DFT results

DFT-r2SCAN gives MgNbPd6 [P4/mmm] an interband ε2 (0.5 eV) of 14, an interband ε2 (0.75 eV) of 17, an interband ε2 (1 eV) of 38, an interband ε2 (1.25 eV) of 37, an interband ε2 (1.5 eV) of 41 and an interband ε2 (2 eV) of 38.
DFT-r2SCAN gives PdAlSi [F-43m] an interband ε2 (3 eV) of 16 and an interband ε2 (5 eV) of 6.8.
DFT-r2SCAN predicts that Ba2AuZn6Ga [C2/m] has an interband ε2 (0.5 eV) of 62, an interband ε2 (0.75 eV) of 46, an interband ε2 (1 eV) of 40, an interband ε2 (1.25 eV) of 33, an interband ε2 (1.5 eV) of 32 and an interband ε2 (2 eV) of 21.
DFT-r2SCAN predicts that YTa₂Al₄ [I4/mmm] has an interband ε2 (0.5 eV) of 24, an interband ε2 (0.75 eV) of 32, an interband ε2 (1 eV) of 35, an interband ε2 (1.25 eV) of 25, an interband ε2 (1.5 eV) of 20 and an interband ε2 (2 eV) of 20.
DFT-r2SCAN predicts that TiTaCrCo [F-43m] has an interband ε2 (0.5 eV) of 63, an interband ε2 (0.75 eV) of 65, an interband ε2 (1 eV) of 55, an interband ε2 (1.25 eV) of 40, an interband ε2 (1.5 eV) of 33 and an interband ε2 (2 eV) of 29.
DFT-r2SCAN predicts that ScHf₂Zr [R3m] has an interband ε2 (0.5 eV) of 79, an interband ε2 (0.75 eV) of 49, an interband ε2 (1 eV) of 37, an interband ε2 (1.25 eV) of 33, an interband ε2 (1.5 eV) of 24 and an interband ε2 (2 eV) of 19.
DFT-r2SCAN gives Sr₃Zn₂In₂Ge₄ [P-3m1] an interband ε2 (3 eV) of 18 and an interband ε2 (5 eV) of 7.0.
DFT-r2SCAN gives LaAu₃In₇ [R-3c] an interband ε2 (3 eV) of 16 and an interband ε2 (5 eV) of 3.7.
DFT-r2SCAN predicts that Hf6CoP2 [P-62m] has an interband ε2 (0.5 eV) of 56, an interband ε2 (0.75 eV) of 37, an interband ε2 (1 eV) of 25, an interband ε2 (1.25 eV) of 26, an interband ε2 (1.5 eV) of 29 and an interband ε2 (2 eV) of 23.
DFT-r2SCAN gives HfTa₃Cr₈ [P3m1] an interband ε2 (3 eV) of 24 and an interband ε2 (5 eV) of 10.
DFT-r2SCAN predicts that V₆PdSi [Pm-3] has an interband ε2 (0.5 eV) of 82, an interband ε2 (0.75 eV) of 65, an interband ε2 (1 eV) of 62, an interband ε2 (1.25 eV) of 66, an interband ε2 (1.5 eV) of 54 and an interband ε2 (2 eV) of 31.
DFT-r2SCAN predicts that Sr₂IrSnN [P4/mmm] has an interband ε2 (3 eV) of 5.8 and an interband ε2 (5 eV) of 4.5.
DFT-r2SCAN predicts that Ag₃Au₄In [I4/mmm] has an interband ε2 (3 eV) of 6.0 and an interband ε2 (5 eV) of 3.8.
DFT-r2SCAN gives YZrAs [P4/nmm] an interband ε2 (3 eV) of 12 and an interband ε2 (5 eV) of 8.5.
DFT-r2SCAN predicts that Mg₂IrAl [P6₃/mmc] has an interband ε2 (3 eV) of 9.6 and an interband ε2 (5 eV) of 7.5.
DFT-r2SCAN predicts that Ba₂AgIn₂ [C2/m] has an interband ε2 (0.5 eV) of 55, an interband ε2 (0.75 eV) of 38, an interband ε2 (1 eV) of 28, an interband ε2 (1.25 eV) of 21, an interband ε2 (1.5 eV) of 17 and an interband ε2 (2 eV) of 13.